formula  space group  method  result
TlCuMnS2  I-4m2, No. 119  DFT-r2SCAN  formation energy per atom -0.68 eV atom⁻¹
Ta2ZnC  P6_3/mmc, No. 194  DFT-PBEsol  V/N 14.0 A^3/atom